tetragonal Au₉Cu₂Pd (P4/mmm) was studied in r2SCAN, where its CIE L* equals 80, its CIELAB a* (+ red, − green) equals 4, its b* (CIELAB color) equals 8 and its CIELAB chroma C* equals 9.

trigonal BiPbKCl₆ (P-31c) was studied in r²SCAN shifted to the HSE06 gap + SOC, where its n∞ equals 1.93, its high-frequency dielectric constant equals 3.73, its RI at 589 nm equals 2.01, its double refraction at long wavelengths equals 0.046, its double refraction for 589 nm light equals 0.053 and its Abbe number (νd) equals 15.

Hf4Ge2CN (P-3m1) was studied in r2SCAN, where its CIE L* equals 76, its CIELAB a* (+ red, − green) equals 2, its b* (CIELAB color) equals -2 and its CIELAB chroma C* equals 3.

trigonal Al₂Gd₆GeS₁₄ (P3) was studied in r2SCAN, where its germanium electric field gradient (Vzz) equals -1.09 ×10²¹ V/m², its ηQ(Ge) equals 0.00, its magnitude of e²qQ/h at the Ge site equals 5.19 MHz and its highest ν_NQR(Ge) equals 0.864 MHz.

Within r2SCAN, AgIr2F11 (I4/mcm) is found to have an elastic stiffness constant C11 of 61.6 GPa, an elastic stiffness constant C12 of 33.8 GPa, an elastic stiffness constant C13 of 16.7 GPa, an elastic stiffness constant C33 of 45.9 GPa, an elastic stiffness constant C44 of 4.3 GPa and an elastic stiffness constant C66 of 24.2 GPa.

Within r²SCAN+rVV10 shifted to the HSE06 gap, Rb2GeCl6 (Fm-3m) is found to have an optical absorption edge at 10 μm⁻¹ (direct transitions only) of 4.66 eV, a direct absorption coefficient at 589 nm of 0.00 per μm and an ideal solar cell efficiency η (thickness L = 0.5 μm, direct absorption) of 0.2 %.

Within r2SCAN, ScAlTeO6 (P-31c) is found to have a magnitude of e²qQ/h at the O site of 6.37 MHz and a highest ν_NQR(O) of 1.77 MHz.

Within r2SCAN, CuAlTeSe (Cc) is found to have a copper electric field gradient (Vzz) of 0.84 ×10²¹ V/m², a ηQ(Cu) of 0.54, a magnitude of e²qQ/h at the Cu site of 4.49 MHz, a highest ν_NQR(Cu) of 2.35 MHz, an aluminum electric field gradient (Vzz) of -0.195 ×10²¹ V/m² and a ηQ(Al) of 0.33.

Within r²SCAN+U shifted to the HSE06 gap, Rb3CoF6 (C2/m) is found to have an index of refraction at 47° to the a-axis for a wavelength of 589 nm of 1.48, a refractive index for 589 nm light polarised parallel to the b-axis of 1.49 and a 589 nm refractive index for polarization 14° off the c-axis of 1.49.

Within r²SCAN+U, orthorhombic FeNd₃O₆ (Cmc2₁) is found to have a hole effective mass along [001] of 4.6 mₑ, a hole effective mass along the b axis of 13 mₑ and a mh* along a of 23 mₑ.

orthorhombic MgCaSb₂ (Pnma) was studied in r²SCAN+rVV10, where its volume-normalised absorption cross-section of a small spherical particle in water over 400–700 nm equals 11 μm²/μm³ and its volume-normalised absorption cross-section of a small spherical particle in water over 700–1350 nm equals 4.3 μm²/μm³.

orthorhombic Au₅Y₆ (Immm) was studied in r2SCAN, where its imaginary part of the interband dielectric function at 3 eV equals 4.5 and its imaginary part of the interband dielectric function at 5 eV equals 7.0.

Within r2SCAN, Lu4Os7Ge6 (Im-3m) is found to have an occupation n_4s per Ge atom of 1.3, a normalized first moment of the occupied Ge 4s projected density of states about EF of -9.24 eV, an occupation n_4p per Ge atom of 2.9 and a normalized first moment of the occupied Ge 4p projected density of states about EF of -3.58 eV.

Zr2NiIn5 (P42/mnm) was studied in r2SCAN, where its V/N equals 21 Å³/atom.

BaAs2 (P21/c) was studied in r²SCAN+rVV10, where its mean Bader charge on barium atoms equals 1.36 e and its mean Bader charge on arsenic atoms equals -0.68 e.

Within r²SCAN+rVV10, rhombohedral SrRaTe₂ (R-3m) is found to have an E(VB) − E(VB−1) of 0.00 eV.